DFT results

Task: estimate the PBEsol+D3 result for the (0001) surface of Sn (P63/mmc) (7.6 Å film, hydrogen-capped).
Answer: calculated lowest direct bandgap 0.340 eV
Measurements on bulk Sn (α, Fd-3m) find a band gap of 0.0 eV (0 K).

Task: estimate the rev-vdW-DF2 result for TiSn2S6 (#148).
Answer: mean density of states in a window of roughly ±0.2 eV centred on EF 0.170 states/eV per atom

Q: What does HSE06 hybrid DFT give for a neutral W vacancy (site 2 of 3) in Ta2W3S9Se (R3m) (45-atom cell)?
A: The mean density of states in a window of roughly ±0.4 eV centred on EF is 0.235 states/eV per atom.

Task: estimate the AM05 result for a neutral antimony vacancy (V_Sb) (site 1 of 4) in In6AlSb7 (#44) (vs. pure elements, 28 atoms/cell) (remark: doubtful: it includes the strain energy of another functional's geometry).
Answer: defect formation energy 2.26 eV

Task: estimate the DD-PBE0 result for MnZn2WO6 (#146) (remark: not the ground state).
Answer: calculated largest Eg near the Fermi energy 2.176 eV, calculated occupied-unoccupied gap 2.176 eV and maximum atom-resolved spin moment 4.264 Bohr magnetons

Task: estimate the BLYP result for the (001) surface of Nb4O5 (#137) (d_slab = 7.2 Å) (remark: doubtful: it includes the strain energy of another functional's geometry).
Answer: surface formation energy 1.62 J m-2

Task: estimate the vdW-DF-cx result for a 2D sheet of NbMoS2Se2 (#12) (layer count 1) (remark: doubtful).
Answer: vacuum work function 5.85 eV

Q: What does r2SCAN meta-GGA give for a neutral nickel vacancy (Vac_Ni) (next to 5 Si and 3 V) in VNi2Si3 (#160) (supercell of 24 atoms)?
A: The mean density of states in a window of roughly ±0.4 eV centred on EF is 0.481 states/eV per atom.

Q: What does PET-OMAD-S (machine-learned potential) give for a neutral Cu-on-Ge antisite in Cu2CdGeSe4 (Pc) (32-atom cell, from the pure elements)?
A: The defect formation energy is 1.08 eV.

Task: estimate the GGA-PBEsol result for the (100) surface of IrRh2Co4 (#12) (d_slab = 8.5 Å).
Answer: surface formation energy 2.66 J m-2

Q: What does r2SCAN meta-GGA give for niobium at the uranium position (Nb_U) in UPd2Ga (#62) (doped with 25% niobium)?
A: The mean density of states in a window of roughly ±0.4 eV centred on EF is 0.813 states/eV per atom, the spin polarization around the Fermi energy is 35.38 %, the net spin magnetization integrated over the cell is 7.815 Bohr magnetons and the maximum atom-resolved spin moment is 2.493 Bohr magnetons.

Q: What does PBEsol+DMFT give for aluminum at the cobalt position (Al_Co) in Sc2CoGa (#123) (1 out of 8)?
A: The largest persistent d-electron local moment in the paramagnet is 0.582 Bohr magnetons and the largest instantaneous d-electron local moment is 1.532 Bohr magnetons.